Calculated properties

amorphous Si3N4 with 4.3 NH2 and 4.3 NH per nm², etch step (*N)2SiF2 + HF(g) → (*N)SiF3 + *NH (HF breaking the Si-N back bond, with a neighbouring group of the surface as the proton's relay; once the site has reacted with 1 HF), at the Si that starts bonded to F at 1.59, F at 1.61, N at 1.73 and N at 1.75 Å, whose 1.73 Å bond breaks, 1.16 nm² cell by transition-state theory on r2SCAN+rVV10 (remark: this method missed its lab check on barriers; its edge-sharing tetrahedra may be unusually reactive; one patch of a glass that a learned potential made; one site of one small amorphous model; the surface is metastable, as it has a lower form) => log10 of the elementary-step rate per free surface site in s⁻¹ from the gas at p = 1 Torr and T = 250 °C -9.3, log10 of the elementary-step rate per free surface site in s⁻¹ from the gas at p = 1 Torr and T = 600 °C -4.8, decadic logarithm of the barrier-crossing rate constant in s⁻¹ from the adsorbed state at 25 °C -18.2, decadic logarithm of the barrier-crossing rate constant in s⁻¹ from the adsorbed state at 250 °C -5.3, decadic logarithm of the barrier-crossing rate constant in s⁻¹ from the adsorbed state at 600 °C 1.5
hydroxylated HfO$_2$ (monoclinic) ($\bar{1}$11), 2.3 terminal + 2.3 bridging OH/nm^2, reaction O-MoO2Cl* + H2O → O-MoO2(OH)* + HCl (co-reactant's ligand exchange; following O-H* + MoO2Cl2 → O-MoO2Cl* + HCl; the grafted Mo is bonded to two O of the surface), surface supercell of 1.31 nm² by transition-state theory on r2SCAN+rVV10 (remark: this method missed its lab check on barriers; a higher saddle may lie on the way; the barrier may be largely the molecule's release from another site) => common logarithm of the barrier-crossing frequency per free site, in s⁻¹, from the gas at 1 Torr and 400 °C 0.1, log k (base 10, s⁻¹) referenced to the adsorbed state, T = 100 °C -9.4, log k (base 10, s⁻¹) referenced to the adsorbed state, T = 200 °C -4.6, log k (base 10, s⁻¹) referenced to the adsorbed state, T = 300 °C -1.5, log k (base 10, s⁻¹) referenced to the adsorbed state, T = 400 °C 0.7
α-cristobalite SiO2(101) with 4.9 single silanols per nm², reaction O-H* + HfI4 → O-HfI3* + HI (first ligand exchange), 1.63 nm² cell by transition-state theory on r2SCAN+rVV10 (remark: this method missed its lab check on barriers; a lower path may exist; the products lie above the transition state) => common logarithm of the barrier-crossing frequency per free site, in s⁻¹, from the gas at 1 Torr and 400 °C 3.6, log k (base 10, s⁻¹) referenced to the adsorbed state, T = 100 °C 7.7, log k (base 10, s⁻¹) referenced to the adsorbed state, T = 200 °C 8.6, log k (base 10, s⁻¹) referenced to the adsorbed state, T = 300 °C 9.2, log k (base 10, s⁻¹) referenced to the adsorbed state, T = 400 °C 9.6
ZnF$_2$(110) slab, ligand transfer F* + SiHCl(CH3)2 → Cl* + SiHF(CH3)2, which hands Cl to a top Zn atom (originally bonded to 5 F), cell area 1.65 nm² by transition-state theory on HSE06-D3(BJ)//r2SCAN+rVV10 (remark: r2SCAN+rVV10 missed its lab check on barriers) => log10 of the gas-surface reaction rate per open site in s⁻¹ at 1 Torr and 150 °C, gas phase as the initial state 1.7, log10 of the gas-surface reaction rate per open site in s⁻¹ at 1 Torr and 250 °C, gas phase as the initial state 1.5, log10 of the gas-surface reaction rate per open site in s⁻¹ at 1 Torr and 350 °C, gas phase as the initial state 1.3, common logarithm of the elementary-step rate constant in s⁻¹ at 150 °C, referenced to the adsorbed state 2.1, common logarithm of the elementary-step rate constant in s⁻¹ at 250 °C, referenced to the adsorbed state 4.1, common logarithm of the elementary-step rate constant in s⁻¹ at 350 °C, referenced to the adsorbed state 5.4
Si(111):OH (one OH bound to each first-layer Si), etch step (*Si)3Si(OH) + HCl(g) → (*Si)3SiCl + H2O(g) (HCl replacing OH), in-plane cell area of 1.15 nm² by transition-state theory on HSE06-D3(BJ)//r2SCAN+rVV10 with a CCSD(T) cluster correction (remark: r2SCAN+rVV10 missed its lab check on barriers; a higher saddle may lie on the way; a lower path may exist; the saddle covers only a later part of the step) => log10 of the elementary-step rate per free surface site in s⁻¹ from the gas at p = 1 Torr and T = 25 °C -4.5, log10 of the elementary-step rate per free surface site in s⁻¹ from the gas at p = 1 Torr and T = 250 °C -1.8, log10 of the elementary-step rate per free surface site in s⁻¹ from the gas at p = 1 Torr and T = 600 °C -0.3, log₁₀ k at 25 °C (barrier crossing from the start of the path, k in s⁻¹) 1.2, log₁₀ k at 250 °C (barrier crossing from the start of the path, k in s⁻¹) 6.2, log₁₀ k at 600 °C (barrier crossing from the start of the path, k in s⁻¹) 8.9
Si$_{0.5}$Ge$_{0.5}$(100)(2×1) with one F per dimer atom, etch step (*Ge)2(*SiF)GeF + HF(g) → (*Ge)(*SiF)GeF2 + *GeH (HF breaking the Ge-Ge back bond), cell area 1.22 nm² by transition-state theory on rev-vdW-DF2//r2SCAN+rVV10 (remark: r2SCAN+rVV10 missed its lab check on barriers; one random arrangement of the alloy) => log10 of the gas-surface reaction rate per open site in s⁻¹ at 1 Torr and 25 °C, gas phase as the initial state -14.8, log10 of the gas-surface reaction rate per open site in s⁻¹ at 1 Torr and 250 °C, gas phase as the initial state -7.2, log10 of the gas-surface reaction rate per open site in s⁻¹ at 1 Torr and 600 °C, gas phase as the initial state -3.1, common logarithm of the elementary-step rate constant in s⁻¹ at 25 °C, referenced to the adsorbed state -12.6, common logarithm of the elementary-step rate constant in s⁻¹ at 250 °C, referenced to the adsorbed state -1.8, common logarithm of the elementary-step rate constant in s⁻¹ at 600 °C, referenced to the adsorbed state 4.0
pristine GaN(10$\bar{1}$0), etch step CF4(g) → CF3 (on 1 Ga and 1 N) + F (on 1 Ga) (CF4 breaking its C-F bond), in-plane cell area of 0.99 nm² by transition-state theory on HSE06-D3(BJ)//r2SCAN+rVV10 (remark: not checked against measurements) => log10 of the elementary-step rate per free surface site in s⁻¹ from the gas at p = 1 Torr and T = 25 °C -28.9, log10 of the elementary-step rate per free surface site in s⁻¹ from the gas at p = 1 Torr and T = 250 °C -15.4, log10 of the elementary-step rate per free surface site in s⁻¹ from the gas at p = 1 Torr and T = 600 °C -8.0, decadic logarithm of the barrier-crossing rate constant in s⁻¹ from the adsorbed state at 25 °C -22.1, decadic logarithm of the barrier-crossing rate constant in s⁻¹ from the adsorbed state at 250 °C -7.4
bare a-InGaZnO$_4$, etch step CH2F2(g) → CH2F (on 1 O) + F (on 2 Zn) (CH2F2 breaking its C-F bond), in-plane cell area of 1.16 nm² by transition-state theory on RPBE//r2SCAN+rVV10 (remark: not checked against measurements; one patch of a glass that a learned potential made) => log10 of the elementary-step rate per free surface site in s⁻¹ from the gas at p = 1 Torr and T = 25 °C -20.0, log10 of the elementary-step rate per free surface site in s⁻¹ from the gas at p = 1 Torr and T = 250 °C -10.7, log10 of the elementary-step rate per free surface site in s⁻¹ from the gas at p = 1 Torr and T = 600 °C -5.5
clean 2×1-reconstructed Si(001) surface with one Ga impurity just beneath the reaction site, reaction Si2H6(g) → Si2H5* + H* (dissociative adsorption) at the two atoms of one dimer (bare Si and bare Si), surface supercell of 2.36 nm² by transition-state theory on r2SCAN+rVV10 (remark: this method missed its lab check on barriers) => common logarithm of the barrier-crossing frequency per free site, in s⁻¹, from the gas at 1 Torr and 400 °C 4.3, common logarithm of the barrier-crossing frequency per free site, in s⁻¹, from the gas at 1 Torr and 600 °C 3.6, common logarithm of the barrier-crossing frequency per free site, in s⁻¹, from the gas at 1 Torr and 800 °C 3.2, common logarithm of the barrier-crossing frequency per free site, in s⁻¹, from the gas at 1 Torr and 1000 °C 2.9, log k (base 10, s⁻¹) referenced to the adsorbed state, T = 400 °C 11.4, log k (base 10, s⁻¹) referenced to the adsorbed state, T = 600 °C 11.5
H-precovered 4H-SiC(000$\bar{1}$) surface with bilayer steps, bare only where the reaction needs open sites, reaction SiH2(g) + CH3* → CH2(SiH3)* (insertion in a surface bond) at a surface Si atom at a step's edge, adjacent Si-H group, surface supercell of 2.62 nm² by transition-state theory on ωB97M-V//r2SCAN+rVV10 (remark: not checked against measurements; a structure isn't fully relaxed) => common logarithm of the barrier-crossing frequency per free site, in s⁻¹, from the gas at 1 Torr and 1100 °C -0.5, common logarithm of the barrier-crossing frequency per free site, in s⁻¹, from the gas at 1 Torr and 1350 °C 0.1, common logarithm of the barrier-crossing frequency per free site, in s⁻¹, from the gas at 1 Torr and 1600 °C 0.5
m-ZrO$_2$(001), clean surface, etch step *Zr + *OH + HF(g) → *Zr-F + H2O(g) (HF turning OH into H2O; once the site has reacted with 1 HF), cell area 1.07 nm² by transition-state theory on RPBE//r2SCAN+rVV10 (remark: not checked against measurements; a barrierless path may exist; a lower path may exist; the products lie above the transition state; the surface is metastable, as it has a lower form) => log10 of the gas-surface reaction rate per open site in s⁻¹ at 1 Torr and 250 °C, gas phase as the initial state 0.1, log10 of the gas-surface reaction rate per open site in s⁻¹ at 1 Torr and 600 °C, gas phase as the initial state 1.1, common logarithm of the elementary-step rate constant in s⁻¹ at 25 °C, referenced to the adsorbed state 4.9, common logarithm of the elementary-step rate constant in s⁻¹ at 250 °C, referenced to the adsorbed state 8.3
Cl-terminated Ge(001)-(2×1), reaction H(g) + Cl* → HCl(g) (abstraction by a radical) at a surface Ge atom, surface supercell of 2.56 nm² by transition-state theory on HSE06-D3(BJ)//r2SCAN+rVV10 with a CCSD(T) cluster correction (remark: r2SCAN+rVV10 missed its lab check on barriers) => common logarithm of the barrier-crossing frequency per free site, in s⁻¹, from the gas at 1 Torr and 300 °C 4.1, common logarithm of the barrier-crossing frequency per free site, in s⁻¹, from the gas at 1 Torr and 400 °C 4.4, common logarithm of the barrier-crossing frequency per free site, in s⁻¹, from the gas at 1 Torr and 500 °C 4.7
otherwise H-covered GaN(0001), reaction NH3(g) + CH3* → NH2* + CH4(g) (exchange with a surface group; the molecule's H atom bonds to the surface group's C atom, and the rest of the molecule stays on the surface) at a surface In atom next to Ga, H on three top atoms in four, a neighbouring Ga bears H, 1.05 nm² cell by transition-state theory on r2SCAN+rVV10 (remark: not checked against measurements) => common logarithm of the barrier-crossing frequency per free site, in s⁻¹, from the gas at 1 Torr and 700 °C 4.1, common logarithm of the barrier-crossing frequency per free site, in s⁻¹, from the gas at 1 Torr and 900 °C 3.8, common logarithm of the barrier-crossing frequency per free site, in s⁻¹, from the gas at 1 Torr and 1100 °C 3.5, log k (base 10, s⁻¹) referenced to the adsorbed state, T = 700 °C 6.1, log k (base 10, s⁻¹) referenced to the adsorbed state, T = 900 °C 7.2, log k (base 10, s⁻¹) referenced to the adsorbed state, T = 1100 °C 8.1
hydroxylated α-Al2O3(0001), with 15.3 bridging OH per nm², reaction O-AlMe2* + H2O2 → O-AlMe(OMe)* + H2O (oxidant's insertion; following O-H* + AlMe3 → O-AlMe2* + CH4; the grafted Al is bonded to one O and one OH of the surface), 1.37 nm² cell by transition-state theory on rev-vdW-DF2//r2SCAN+rVV10 (remark: not checked against measurements) => common logarithm of the barrier-crossing frequency per free site, in s⁻¹, from the gas at 1 Torr and 400 °C 4.8, log k (base 10, s⁻¹) referenced to the adsorbed state, T = 100 °C 11.4, log k (base 10, s⁻¹) referenced to the adsorbed state, T = 200 °C 11.9
In$_{0.5}$Ga$_{0.5}$P(001) 2×2 surface under H coverage, reaction AsH3(g) + H* → AsH2* + H2(g) (exchange with a surface group; the molecule's H atom bonds to the surface group's H atom, and the rest of the molecule stays on the surface) at a surface P atom, 1.28 nm² periodic cell with one H atom on every dimer by transition-state theory on HSE06-D3(BJ)//r2SCAN+rVV10 (remark: not checked against measurements; one random arrangement of the alloy) => common logarithm of the barrier-crossing frequency per free site, in s⁻¹, from the gas at 1 Torr and 400 °C -5.3, common logarithm of the barrier-crossing frequency per free site, in s⁻¹, from the gas at 1 Torr and 550 °C -3.8, common logarithm of the barrier-crossing frequency per free site, in s⁻¹, from the gas at 1 Torr and 700 °C -2.8, log k (base 10, s⁻¹) referenced to the adsorbed state, T = 400 °C 1.0, log k (base 10, s⁻¹) referenced to the adsorbed state, T = 550 °C 2.9, log k (base 10, s⁻¹) referenced to the adsorbed state, T = 700 °C 4.3